Calculated properties

We ran DFT (r2SCAN) on CuPd7S8 in Pm and found that its calculated band gap Eg is 0.00 eV.

When cubic perovskite cesium magnesium chloride in Pm-3m is calculated with r²SCAN+rVV10, the formation energy from the elements is -2.33 eV/atom.

When AgMg2GaSe4 in Pmn21 is calculated with r²SCAN+rVV10, the bulk modulus is 55 GPa.

When Th3Os2Ir2Si4 in Immm is calculated with DFT (r2SCAN), the mass density is 12.36 g cm⁻³, the cohesive energy (E_coh) is 7.08 eV/atom and the DOS at the Fermi level is 0.538 per eV per atom.

When Sc3Cu4Au in P4/mmm is calculated with DFT (r2SCAN), the bulk modulus is 113 GPa.

When Pd4GeP in Pnma is calculated with DFT (r2SCAN), the magnetization M is 0.00 μ_B/atom.

When the H interstitial (H_i) in 2H-molybdenum diselenide is calculated with the study of a defect (r²SCAN+rVV10, against HSE06's band edges), the mid-gap defect formation energy in the most favourable chemical-potential limit is 1.69 eV.

We ran r²SCAN+U on MgV3O8 in P21/c (remark: the magnetic order is undecided) and found that its largest atom-resolved magnetic moment is 0.70 μ_B, its magnetization is 0.08 T and its energy gain of the FM state over the most stable alternative spin configuration is 0.0 meV per magnetic atom.